Simulation summary

tetragonal BaCuSn2Ge (I4mm) | DFT-LDA (remark: doubtful: it includes the strain energy of another functional's geometry) | energy of formation: -0.42 eV/atom
tetragonal Ta2CrRu (P4/mmm) | SCAN | energy of formation: -0.37 eV/atom